{"compound": "amorphous InGaZnO4 of low density (5.24 g/cm³)", "system": "O atom (bonded to 2 In and 1 Zn; 2.56 Å from the defect) at an O vacancy (charge 0; the missing O was bonded to 1 In, 1 Ga and 1 Zn; nearest metals Ga at 1.4 Å, Zn at 1.8 Å, In at 2.2 Å, Zn at 3.0 Å and In at 3.5 Å)", "method": "HSE06 on r2SCAN geometries", "remark": "such values missed their lab check; a learned potential made the glass", "¹⁷O C_Q [MHz]": -5.74}